a-SiO2 with an OH site density of 4.1 sites/nm², reaction C2F3O2* + H* → CF3COOH at a full inhibitor layer of CF3COOH (bound by CF3COOH + OH* → C2O2F3* + H2O; 3.4 per nm²), 1.45 nm² of surface per supercell
functional: rev-vdW-DF2//r2SCAN+rVV10
remark: r2SCAN+rVV10 missed its lab check on layers' densities and losses; one patch of a glass that a learned potential made; the slab has a lower form
ΔEr (gaseous product desorbed): 1.15 eV